Computed values

PET-OMat-S (machine-learned potential) run on intermetallic MgScInGa [Pmmm] finished: average volume per atom = 20.3 Å³/atom
AM05 run on intermetallic Li6InSn [P-6m2] finished: formation enthalpy = -0.26 eV/atom
r2SCAN run on iron diarsenide (FeAs2) [Pnnm], at 2 GPa (remark: without LO-TO splitting) finished: maximum zone-center phonon frequency (no LO-TO splitting) = 346 cm⁻¹
PET-OMAD-S+D3(BJ) (machine-learned potential) run on Hg4Br5ClI2 [Fmm2] finished: highest phonon frequency at q = 0 for the cell used in the calculation = 238.8 cm⁻¹
r2SCAN run on In7P2As3Sb2 [R3m], -2.25% uniaxial strain along [1-100] finished: mean transverse strain ε_trans = 0.660 %
LAK run on La2GaAl2Ge [P-6m2] (remark: doubtful: it includes the strain energy of another functional's geometry) finished: formation enthalpy = -0.72 eV/atom
HSE12 run on RbNaLi2Se2 [P4mm] finished: theoretical lowest direct band-gap energy E_dir = 3.193 eV
TM run on Al4PAsSb2 [Amm2] finished: theoretical energy band gap = 0.69 eV